Simulation summary

We ran r²SCAN on substitutional carbon on the nitrogen site next to an oxygen interstitial defect in β-Si₃N₄ (charge +1, Cs symmetry, local vibrational mode: the highest of 2, mainly a stretch of O-C) and found that its harm. freq. is 1700 cm-1, its harmonic vibrational wavenumber after ¹²C → ¹³C isotopic substitution of the defect's C is 1667 cm-1 and its harmonic frequency ω with the defect oxygen atom labeled as ¹⁸O instead of ¹⁶O is 1654 cm-1.

When the band of the rock of SiH3 bonded to Si (2 modes per cell) at the reacting site after the step Si2H6(g) → Si2H5* + H* (at two bonded surface atoms (bare Ge and bare Ge)) on otherwise hydrogen-terminated Si(110) surface (supercell cross-section 1.3 nm²) is calculated with GGA-PBEsol (remark: the product may have lower forms), the intensity-weighted band center in the harmonic approximation is 476 cm-1.

We ran rev-vdW-DF2 on the band of the Si-O stretch of OH bonded to Si (mixed with the motion of the slab's own bonds; one mode per cell) at the reacting site after the step O-H* + SiMe3Cl → O-SiMe2Cl* + CH4 on alpha-cristobalite SiO₂ (101) surface carrying 4.9 × 10¹⁴ single silanols/cm² (supercell cross-section 1.6 nm²) (remark: such values missed their lab check in r2SCAN+rVV10; the product may have lower forms) and found that its harm. freq. is 944 cm-1.

We ran rev-vdW-DF2 on the band of the Si-H stretch of SiH2 bonded to Cl and O (2 modes per cell) at the reacting site after the step O-H* + SiH2Cl2 → O-SiH2Cl* + HCl on hydroxyl-terminated α-Al₂O₃(0001) (15.3 μ-OH/nm²) (supercell cross-section 1.4 nm²) (remark: such values missed their lab check in r2SCAN+rVV10; the product may have lower forms) and found that its intensity-weighted band center in the harmonic approximation is 2154 cm-1.

When substitutional carbon on the oxygen site next to substitutional silicon on the hafnium site in monoclinic HfO₂ (charge +3, at a 3-fold site of O, C1 symmetry, local vibrational mode: the highest of 2, mainly a stretch of O-C) is calculated with HSE06 at r²SCAN's lattice (remark: its lab check passed, but had no case like this), the harm. freq. is 1295 cm-1.

When the band of the rock of GeH3 bonded to Ge (2 modes per cell) at the reacting site after the step GeH4(g) → GeH3* + H* (at two bonded surface atoms (bare Ge and bare Ge)) on otherwise H-covered Ge(110) (1.4 nm² cell) is calculated with GGA-PBEsol (remark: the product may have lower forms), the intensity-weighted band center in the harmonic approximation is 434 cm-1.

We ran RPBE at r²SCAN's lattice on substitutional phosphorus on the carbon site next to a nitrogen interstitial defect in 4H-SiC (4H polytype, charge 0, C1 symmetry, local vibrational mode: the 2nd highest of 2 found about its light atoms) (remark: may lie within the host's longitudinal optical band) and found that its harm. freq. is 967 cm-1.

When substitutional gallium on the silicon site next to a hydrogen interstitial defect in zincblende Si₀.₅Ge₀.₅ (F4̄3m, no. 216) (an ordered alloy, charge 0, Cs symmetry, local vibrational mode: the 3rd highest of 4 found about its light atoms, mostly of atoms other than the defect's H, in a phonon gap) is calculated with r²SCAN (remark: its lab check passed, but had no case like this), the harm. freq. is 294 cm-1, the harmonic vibrational frequency (64-site supercell, single k-point) is 296 cm-1 and the harmonic vibrational frequency of the deuterated defect (H → D) is 292 cm-1.

When substitutional aluminum on the gallium site next to an oxygen self-interstitial in InGaZnO₄ (P2/m, no. 10) (Ga and Zn ordered in rows, charge 0, Cs symmetry, local vibrational mode: the 2nd highest of 2, shared by the defect's O and Al) is calculated with RPBE at r²SCAN's lattice (remark: its lab check passed, but had no case like this; may lie within the host's longitudinal optical band), the harm. freq. is 699 cm-1.